Computed values

With PET-OMat-S (machine-learned potential), we obtain for rhombohedral AuScO₂ (R3̄m) an elastic constant C44 of 12.83 GPa and a Poisson's ratio (Hill average) of 0.373.